DFT results

crystal  symmetry  case  functional  average volume per atom [A^3/atom]
Zn6Cu2CO  No. 123  -  MACE-MPA-0 (machine-learned potential)  14
SrPbAsI  No. 25  under an applied pressure of 1 GPa  PBE  46